Ta₃AsP₂(112̄0) slab in P6̄m2, t_film = 8.3 Å / HISS / work function φ 4.30 eV
La₂Ni₃AuAs₄ in P4̄m2 / OFR2 / density of states within about 0.4 eV of the Fermi energy 0.462 states/eV per atom
MnFe3Ni in R3m, (11-20) surface, 4.8 Å film / HSE06 / net magnetization 2.80 Bohr magnetons per atom
HfAuCu4 in F-43m / r²SCAN / density of states within about 0.4 eV of the Fermi energy 0.416 states/eV per atom